Simulation summary

compound & space group & case & theory & remark & result & lab value \\
\hline
SnInPd & P4$_2$/mmc & - & PBEsol & - & volume 21.8 Å³/atom & - \\
Cs$_2$SiS$_3$ & C2/m & uniaxial [010] strain of -2.25% & r2SCAN+D4 & without LO-TO splitting & highest zone-center phonon 585 cm-1 & - \\
NbTaZn$_4$N$_6$ & C2 & - & r2SCAN & - & hole mass (harmonic mean over directions) 0.721 m_e & - \\
AlCdCuS$_3$ & Cm & - & WC & doubtful & hole mass (harmonic mean over directions) 0.994 m_e & - \\
Ga$_2$AgLiS$_4$ & I$\bar{4}$2m & - & LDA & - & theoretical band gap 1.51 eV & - \\
pyrite-type NiS2 & Pa-3 & - & PBEsol & - & theoretical band gap 0.00 eV & band gap = 0.27 eV \\
SrRhO3 & Imma & - & r2SCAN & - & density of states within about 0.2 eV of the Fermi level 0.432 states/eV per atom; spin polarisation near the Fermi level -94.02 %; largest spin moment on one atom 0.552 μB & - \\
ScLi$_2$BS$_4$ & I$\bar{4}$ & - & HSE06 & without LO-TO splitting & highest zone-center phonon 615 cm-1 & - \\
Mo$_3$N$_2$ & R$\bar{3}$m & - & r2SCAN+rVV10 & - & density of states within about 0.2 eV of the Fermi level 0.518 states/eV per atom & - \\
LiNaHgF6 & P312 & - & r2SCAN+SOC & - & formation energy -1.86 eV/atom & - \\
MoZnN$_2$ & P6$_3$/mmc & under biaxial strain of +0.75% in the (10$\bar{1}$0) plane & PET-MAD-S 1.6+D3(BJ) (machine-learned potential) & - & energy relative to the unstrained cell 1.888 meV/atom; mean in-plane stress, positive in tension 4.199 GPa & - \\
GeSi5 & I-4m2 & -1.6% uniaxial strain along [001] & r2SCAN & - & theoretical band gap 0.52 eV & - \\